First-principles data

We ran r²SCAN on Wadsley–Roth Nb9VO25 (101) and found that its surface formation energy is 0.9 J/m^2. When the (010) surface of CaLaFeSnO6 [Pc] is calculated with r²SCAN, the surface formation energy is 1.2 J/m^2. When Hf15VO32 (10-1) [Cm] is calculated with r²SCAN (remark: may be polar), the surface formation energy is 1.4 J/m^2. We ran r2SCAN+rVV10 on the (201) face of InBr (indium(I) bromide) [Cmcm] and found that its surface formation energy is 0.2 J/m^2. We ran r²SCAN on the (2-10) surface of Ba8Sr7Bi8In8ZrO48 [P1] and found that its surface formation energy is 1.1 J/m^2. When La2MgAl3 (10-11) [R-3m] is calculated with r2SCAN+rVV10, the surface formation energy is 1.3 J/m^2. When wurtzite-stannite Ag2ZnGeS4 (010) is calculated with r2SCAN+rVV10, the surface formation energy is 0.4 J/m^2. When the (0001) surface of Ba2PBr [R-3m] is calculated with r2SCAN+rVV10 (remark: may be polar), the surface formation energy is 0.8 J/m^2.